- Ta(NH2)Br* + HBr* formation from Ta(HBr)(NH2)Br* on the (10-11) plane of ε-TaN with a terminating N layer: rev-vdW-DF2 length of the breaking Ta-Br bond in the transition state 3.39 Å, magnitude of the TS imaginary frequency with the slab atoms held fixed 18 cm⁻¹, total net Bader charge of the adsorbed species in the TS geometry 0.46 e, ZPE(TS) − ZPE(reactant state) -0.02 eV
- monoclinic HfO2, (F_O + F_O) complex, global-minimum configuration found for each charge state: HSE06 (remark: the pair may not be bound; not checked against measurements) (+2/0) charge transition level above the VBM at -1.5% hydrostatic volume change 5.201 eV, (+2/0) charge transition level above the VBM at +1.5% hydrostatic volume change 5.276 eV, ε(+2/0) − E_VBM at -2% biaxial (001) strain 5.254 eV, ε(+2/0) − E_VBM at +2% biaxial (001) strain 5.272 eV, CTL (+2/0) referenced to the valence band edge at -1% strain, uniaxial loading along [100] 5.218 eV, CTL (+2/0) referenced to the valence band edge at +1% strain, uniaxial loading along [100] 5.247 eV
- the sublimation Al2(C2H7N2)2(Me)4(s) → Al2(C2H7N2)2(Me)4(g) (C2H7N2 has SMILES CN(C)[NH-]), molecular crystal, space group P-1, 1 formula unit per primitive cell, hypothetical packing copied from the Ga analogue: rev-vdW-DF2 (remark: this method missed its lab check on differences between like compounds; probably too high, as the crystal has no thermal expansion or disorder; a very soft mode may overstate the entropy and pressure) entropy of sublimation at 298 K and 1 bar 235 J/(mol K)
- YMgAg (space group P-62m, no. 189), after r2SCAN structural relaxation: HSE06 + Boltzmann transport with a constant relaxation time (remark: the same calculation in r2SCAN missed its lab check on Hall coefficients for a constant mean free path; so anisotropic that a polycrystal's value can lie far from the mean) ordinary Hall coefficient R_0 at 295 K in a weak field parallel to a (negative for electron-like carriers) 3.47 ×10⁻¹⁰ m³/C, ordinary part of the weak-field Hall coefficient at 295 K for H//c (R_H < 0 if electron-like) 5.74 ×10⁻¹⁰ m³/C, direction-averaged ordinary low-field Hall coefficient R_H at 295 K (negative for electrons) 4.23 ×10⁻¹⁰ m³/C